{"formula": "SiH2F2* → SiH2F* + F* on Ru/Si-terminated RuSi(110) with the CsCl structure", "xc": "harmonic transition-state theory on optB88-vdW//rev-vdW-DF2", "remark": "the same calculation in rev-vdW-DF2 missed its lab check on barriers; it probably has a faster way to split", "log10 k_fwd (s⁻¹) at 200 °C": 1.2, "log10 k_fwd (s⁻¹) at 300 °C": 3.2, "log10 k_fwd (s⁻¹) at 400 °C": 4.7, "log10 of the backward rate constant in site⁻¹ s⁻¹ at 300 °C and unit coverages": 7.8, "reactive sticking coefficient at 300 °C (log10)": -1.2}
{"formula": "W at the (10-11)[1-210] symmetric tilt grain boundary in hcp Ru", "case": "substituting for Ru, 2.53 solute atoms per nm²", "xc": "r²SCAN", "smallest distance between an tungsten atom and any ruthenium atom [angstrom]": 2.63, "net Bader charge of the W solute atom [e]": 0.90, "increase in normal expansion over the pure, solute-free grain boundary [angstrom]": 0.03}
{"formula": "Ce:Hf0.5Zr0.5O2 in the antipolar Pbca phase, 25 cation% Ce", "case": "fully relaxed Hf12Zr12Ce8O64 supercell, one special quasi-random structure", "xc": "HSE06 on r²SCAN+rVV10 geometries", "remark": "not checked against measurements", "calculated band-gap energy (counting any defect levels) [eV]": 3.9}
{"formula": "fluorinated α-Al2O3 (0001) surface with an F coverage of 15.3 nm⁻²", "case": "ligand transfer F* + AlCl(CH3)2 → Cl* + AlF(CH3)2, which hands Cl to a top Al atom (originally bonded to 3 O and 3 F; already with 2 Cl in place of as many F), surface area of 1.37 nm² per cell", "xc": "RPBE//r²SCAN+rVV10", "remark": "r2SCAN+rVV10 missed its lab check on barriers; a lower path may exist; a surface atom is also pulled from its site; the product has a lower form", "max_(i<j) (E_j − E_i) along the reaction path, including desorption [eV]": 2.04}
{"formula": "bare W(110)", "case": "reaction Hf(NMe2)4 → C8H23HfN4* + H* (by C-H scission; Hf(NMe2)4 = tetrakis(dimethylamido)hafnium) at a full inhibitor layer of acetic acid (bound by AcOH → C2H3O2* + ½ H2; 7.4 per nm²), less one molecule per cell,, 1.48 nm² cell", "xc": "rev-vdW-DF2//r²SCAN+rVV10", "remark": "not checked against measurements; a product has no bond to the surface, and might desorb", "final-state energy with products adsorbed, relative to reactants at infinite separation [eV]": 1.29}
{"formula": "isolated slab with 8 metal-atom layers built from bulk P21/c Hf0.5Zr0.5O2 in the (011) orientation", "case": "Hf/Zr alternating plane by plane, ε_xx = ε_yy = +3%, unpassivated", "xc": "r²SCAN+rVV10", "remark": "not checked against measurements", "average metal–oxygen bond distance for O bonded to 2 cations on the side with the lower vacuum level [angstrom]": 1.98, "mean net Bader charge of O with 2 nearest-neighbor cations at the face with the lower E_vac [e]": -1.21, "average metal–oxygen bond distance for O bonded to 3 cations on the side with the lower vacuum level [angstrom]": 2.14, "mean net Bader charge of O with 3 nearest-neighbor cations at the face with the lower E_vac [e]": -1.33}
{"formula": "an isolated pair of neutral Sn and Pt atoms", "case": "lowest electronic state found", "xc": "scalar-relativistic r²SCAN", "HOMO level at 1.5 Å separation [eV]": -4.42, "HOMO level at 1.6 Å separation [eV]": -4.81, "HOMO level at 1.8 Å separation [eV]": -5.24, "HOMO level at 2 Å separation [eV]": -5.37, "HOMO level at 2.2 Å separation [eV]": -5.29}
{"formula": "a-InGaZnO (In:Ga:Zn = 5:1:3)", "case": "O atom (neighbours Zn at 1.88 Å (which has 4 O), Zn at 1.91 Å (4 O), In at 2.07 Å (5 O); 3.73 Å from the defect) at an O vacancy (charge 0; the missing O was bonded to 3 In; nearest metals In at 2.0 Å, Zn at 2.2 Å, In at 2.4 Å, In at 2.5 Å and In at 2.9 Å)", "xc": "HSE06 on r²SCAN geometries", "remark": "such values missed their lab check; a learned potential made the glass; the structure isn't a minimum in HSE06; it may ionize in a larger cell", "C_Q(¹⁷O) [MHz]": 4.55, "asymmetry η_Q of the quadrupole coupling tensor": 0.75}
{"formula": "F-terminated Si(100)-(2×1), one F per dimer atom", "case": "etch step (*Ge)(*Si)SiF2 → the surface without it + SiF2(g) (SiF2 leaving; once the site has reacted with 1 F2; Ge in place of one of the site's Si neighbours), surface area of 1.18 nm² per cell", "xc": "r²SCAN+rVV10", "remark": "this method missed its lab check on desorption", "E_rxn to the isolated products [eV]": 3.15, "E_des(product) [eV]": 0.42}
{"formula": "a-MoO3 with 4.1 OH/nm² (Mo native oxide model)", "case": "reaction OH* + aniline → NHPh* + H2O, supercell area 1.46 nm², p_gas = 10 Pa", "xc": "transition-state theory on rev-vdW-DF2//r²SCAN+rVV10", "remark": "this method missed its lab check on sticking probabilities; an electron probably moves on adsorption; an upper limit; one patch of a glass that a learned potential made; the adsorbed molecule is an ion; with estimated vibrations", "log10 of the net turnover frequency in s⁻¹ at 150 °C, neglecting competing reactions": -5.1, "log10 of the net turnover frequency in s⁻¹ at 250 °C, neglecting competing reactions": -4.2, "log10 of the net turnover frequency in s⁻¹ at 350 °C, neglecting competing reactions": -3.6, "log10 of the net turnover frequency in s⁻¹ at 450 °C, neglecting competing reactions": -3.2}
{"formula": "rutile TiO2 with 4 Ga for Ti and 4 Sb for Ti in 8 formula units", "case": "lowest arrangement found, stress-free, space group P-421m, the ideal rutile cell's axes a ≤ b, single domain at 0 K and fixed strain", "xc": "DFT-LDA", "remark": "the same calculation in r2SCAN+rVV10 missed its lab check; undoped rutile TiO2 comes out much too soft", "Tr(ε_static)/3": 12.6, "static dielectric constant along a": 13.6, "total (electronic + ionic) dielectric constant along b": 13.6, "zero-frequency relative permittivity for E ∥ c": 10.6}
{"formula": "isolated neutral Sn–I atom pair", "case": "lowest-energy state found, μ > 0 for I(δ+) polarity", "xc": "scalar-relativistic r²SCAN", "μ(R = 0.8 Å) [D]": -1.67, "μ(R = 0.9 Å) [D]": 0.62, "μ(R = 1 Å) [D]": 1.41, "μ(R = 1.1 Å) [D]": 1.97, "μ(R = 1.2 Å) [D]": 2.24, "μ(R = 1.3 Å) [D]": 2.39}
{"formula": "gaseous AlEt2", "case": "name: diethylaluminium", "xc": "ωB97M-V//ωB97X-D3(BJ)", "Al 3p character of the orbital vacated on vertical ionization [%]": 40, "Al 3s character of the orbital vacated on vertical ionization [%]": 26, "C 2p character of the orbital vacated on vertical ionization [%]": 16, "H 1s character of the orbital vacated on vertical ionization [%]": 6, "C 2s character of the orbital vacated on vertical ionization [%]": 4, "share of the vertical-ionization hole orbital not accounted for by the isolated atoms' occupied shells [%]": 7}
{"formula": "substitutional O at the Ni site 0.7 Å below the Si-terminated NiSi2(111) surface", "case": "optimized geometry has O off its nominal site", "xc": "rev-vdW-DF2", "remark": "this method missed its lab check on pure metals", "energy of substituting oxygen from gaseous H2O less H2 for nickel, with the removed atom going to ferromagnetic solid nickel [eV]": 1.26, "segregation energy E_seg with respect to the same type of site at a depth of 3.8 Å (negative if this site is favoured) [eV]": -0.85}
{"formula": "wz-AlN:Mg,Ti with 8.33% Mg and 8.33% Ti as percentages of all cation sites", "case": "(0001) epitaxial film, +2% biaxial strain, alloy modeled by one Al40Mg4Ti4N48 SQS", "xc": "r²SCAN+rVV10", "mean Bader charge on Al atoms [e]": 2.50, "mean Bader charge on Mg atoms [e]": 1.70, "mean Bader charge on Ti atoms [e]": 2.05, "mean Bader charge on N atoms [e]": -2.39}
{"formula": "4H-carborundum", "sg": "P63mc, No. 186", "case": "Ta_Si, 2a site, CN = 4 (C), d_avg = 1.88 Å", "xc": "HSE", "remark": "spin-orbit coupling matters here, and is left out; less sure for a partly filled d or f shell; a lower state may be missing; the host's gap may be too narrow", "(0/1+) thermodynamic transition level above the valence band edge [eV]": 2.51, "(0/1+) thermodynamic transition level below the conduction band edge [eV]": 0.63}
{"formula": "a-SiOC with 9% C and no H, with a single Ru interstitial", "case": "+2 charge state, Fermi level at the middle of the gap, averaged over supercells using the most stable site in each", "xc": "r²SCAN+rVV10 on r²SCAN geometries", "remark": "not checked against measurements; the glass is a bond-switching model", "formation energy with μ_Ru = E(bulk Ru) [eV]": 5.99, "solution energy relative to a free Ru atom [eV]": -0.68}
{"formula": "α-quartz silicon(IV) oxide", "case": "(As_Si + H_i) complex, spin magnetic moments of 1 and 0 μB in charge states +1 and 0, respectively, metastable in charge state +1", "xc": "HISS", "remark": "it has rearranged away from the named sites; one charge is never the lowest (negative U); this method missed its lab check", "(0/1+) thermodynamic transition level above the valence band edge [eV]": 2.16, "(0/1+) thermodynamic transition level below the conduction band edge [eV]": 6.81}
{"formula": "gas-phase reaction Si(NHiPr)(OMe)3 → Si(NH2)(OMe)3 + propene", "xc": "r²SCAN-D4//PBE0-D3(BJ)", "remark": "not checked against measurements", "ΔH^‡(298 K), single step [kJ mol⁻¹]": 288.9}
{"formula": "bilayer HfSe2 stacked AbC AcB with one layer rotated in plane by 180°", "case": "site letters run upward, cations lowercase and anions uppercase, doped between two symmetric gate electrodes, Fermi statistics at 300 K, nuclei fixed", "xc": "rev-vdW-DF2", "remark": "not checked against measurements; rough if the carriers fill a light pocket", "height of the Fermi level above the top of the valence band at 3×10¹³ holes per square centimeter [meV]": -123, "height of the Fermi level above the top of the valence band at 1×10¹³ holes per square centimeter [meV]": -43, "height of the Fermi level above the top of the valence band at 0.3×10¹³ holes per square centimeter [meV]": 11, "height of the Fermi level above the bottom of the conduction band at 0.3×10¹³ electrons per square centimeter [meV]": -56, "height of the Fermi level above the bottom of the conduction band at 1×10¹³ electrons per square centimeter [meV]": -25, "height of the Fermi level above the bottom of the conduction band at 3×10¹³ electrons per square centimeter [meV]": 10}
{"formula": "In-Zn-O in the amorphous phase (In:Zn at. ratio 5:1)", "case": "In atom (bonded to 6 O at 2.03 to 2.30 Å), undefected host, quenched structure no. 1", "xc": "r²SCAN with semicore states", "remark": "such values missed their lab check, which had only other elements; a learned potential made the glass", "nuclear quadrupole interaction constant C_Q(¹¹⁵In) [MHz]": -266}
{"formula": "Ni2Si", "sg": "Pnma", "case": "Ni on Si's site paired with one Si vacancy", "xc": "GGA-PBEsol", "remark": "the same calculation in r2SCAN missed its lab check on diffusion in compounds; a lower path may exist", "migration barrier along the a axis [eV]": 2.22, "activation energy for diffusion along a (formation + migration), stoichiometric crystal at 300 °C [eV]": 4.30, "migration energy along the c axis [eV]": 2.44, "activation energy for diffusion along c (formation + migration), stoichiometric crystal at 300 °C [eV]": 4.51}
{"formula": "a-InGaZnO (In:Ga:Zn = 1:1:4)", "case": "O atom (bonded to 1 In, 1 Ga and 2 Zn; to 2 In and 2 Zn without the defect; 2.63 Å from the defect) at interstitial H (charge -1; as a hydroxyl; nearest metals Ga at 2.5 Å, In at 2.5 Å, In at 2.6 Å, In at 2.7 Å and Zn at 2.8 Å)", "xc": "r²SCAN", "remark": "not checked against measurements; a learned potential made the glass; it may ionize in a larger cell; metals trap two of the electrons, and in HSE06 such forms are almost never as stable as charge +1; includes a lasting rearrangement of the glass; without the cell's charged background, about 0.2 eV higher per unit of positive charge; with the core hole its sign may differ", "O 1s binding energy shift in the initial-state approximation, relative to the O mean in the pristine film [eV]": -0.24, "initial-state O 1s core-level binding energy shift relative to the same atom in the defect-free structure [eV]": -0.36}
{"formula": "H2 Hf2 Pd1", "sg": "I4/mmm, No. 139", "case": "r²SCAN geometry", "xc": "r²SCAN + Boltzmann transport with a constant mean free path", "remark": "this method missed its lab check", "apparent carrier concentration from the magnitude of the mean Hall coefficient at 295 K [×10²² cm⁻³]": 6.89, "Hall mobility per nm of mean free path at 295 K [cm² V⁻¹ s⁻¹]": 1.07}
{"formula": "NH3 adsorbed on Al/Co-terminated CoAl(110)", "xc": "rev-vdW-DF2", "remark": "this method missed its lab check", "chemisorption or physisorption energy (negative if bound) [eV]": -0.95}
{"formula": "lone copper adatom on the bare (-111) facet of monoclinic-phase HfO2", "case": "without surface reaction", "xc": "rev-vdW-DF2", "remark": "the same calculation in r2SCAN+rVV10 missed its lab check", "energy gain on adsorption of an isolated atom, E(slab) + E(free atom) − E(adatom/slab) [eV]": 1.27}
{"formula": "amorphous In-Ga oxide (In:Ga = 3:1)", "case": "O atom (bonded to 2 In and 1 Ga; 3.58 Å from the defect) at interstitial H (charge -1; as a hydroxyl; nearest metals Ga at 2.4 Å, Ga at 2.5 Å, In at 2.7 Å, Ga at 2.8 Å and In at 3.0 Å)", "xc": "r²SCAN", "remark": "such values missed their lab check; a learned potential made the glass; it may ionize in a larger cell; metals trap two of the electrons, and in HSE06 such forms are almost never as stable as charge +1; includes a lasting rearrangement of the glass", "C_Q(¹⁷O) [MHz]": 3.62, "asymmetry η_Q of the quadrupole coupling tensor": 0.65}
{"formula": "the gas-phase dissociative electron attachment e⁻ + Mo(MeCp)(CO)2 → Mo(MeCp)(CO)⁻ + CO", "xc": "r²SCAN-D4//ωB97X-D3(BJ)", "remark": "not checked against measurements; a ground state's spin is unsure", "thermochemical reaction threshold ΔE(0 K) [eV]": 1.50}
{"formula": "polar orthorhombic Hf0.5Zr0.5O2 containing Ge on 3.12% of cation sites and uncompensated V_O on 1.56% of O sites", "case": "cell relaxed to zero stress, single Zr16Hf15GeO63 SQS, all units switched together via the tetragonal structure", "xc": "DFT-LDA", "remark": "the same calculation in r2SCAN+rVV10 missed its lab check; real films switch at far lower fields", "intrinsic E_c from the steepest slope of the path (forward) [MV/cm]": 14.4, "E_c (intrinsic, max. path slope, backward) [MV/cm]": 6.7}
{"formula": "w-aluminium nitride", "case": "Br_N, +2 charge state, 1 × 10²⁰ defects per cm³, excluding phonon scattering by free carriers", "xc": "HSE06 (partly with r²SCAN force constants) + T-matrix and Boltzmann transport", "remark": "the same calculation in r2SCAN missed its lab check on dopants that give free carriers; the defect's scattering is probably a little low", "average rate of phonon scattering by defects at 2 THz [ns⁻¹]": 1.3, "average rate of phonon scattering by defects at 3 THz [ns⁻¹]": 16, "average rate of phonon scattering by defects at 4 THz [ns⁻¹]": 300, "average rate of phonon scattering by defects at 6 THz [ns⁻¹]": 100, "average rate of phonon scattering by defects at 8 THz [ns⁻¹]": 150, "average rate of phonon scattering by defects at 12 THz [ns⁻¹]": 140}
{"formula": "rutile-type TiO2", "case": "(111) epilayer with +1% strain along both in-plane directions, space group C2/c, axes as in undistorted rutile, ordered a ≤ b", "xc": "r²SCAN+rVV10", "remark": "this method missed its lab check; its symmetry isn't settled; r2SCAN+rVV10 missed a lab check of how strain shifts anatase's soft mode; undoped rutile TiO2 comes out much too soft", "soft-mode frequency along the a axis [1/cm]": 82, "soft phonon frequency for polarization along b [1/cm]": 82, "soft phonon frequency for polarization along c [1/cm]": 82, "Δε_soft/ε_ion along a": 0.35, "soft-mode share of the b-axis lattice permittivity": 0.35, "soft-mode fraction of the ionic dielectric constant along c": 0.76}
{"formula": "reactant complex of the gas-phase ligand exchange Ti(N(CH3)2)4 + Al(CH3)3 → Ti(N(CH3)2)3(CH3) + Al(N(CH3)2)(CH3)2", "case": "multiplicity = 1", "xc": "ωB97M-V//ωB97X-D3(BJ)", "remark": "not checked against measurements", "enthalpy at 298 K with respect to the infinitely separated reactants [kJ mol⁻¹]": -101.0}